Calculated properties

| Crystal | Space group | Case | Method | Surface energy [J/m^2] |
|---|---|---|---|---|
| trigonal InAuTe2(11-20) | P3m1 | 6.8 Å thin film | PBEsol | 0.20 |
| rhombohedral ZnCdS2(11-20) | R3m | 3.9 Å thin film | PET-OMAD-S (machine-learned potential) | 0.33 |
| rhombohedral CdPbSeTe(11-20) | R3m | 8.5 Å thin film | PET-OMat-S (machine-learned potential) | 0.12 |
| hexagonal Mg2PCl(11-20) | P-6m2 | 9.0 Å thin film | r2SCAN | 0.24 |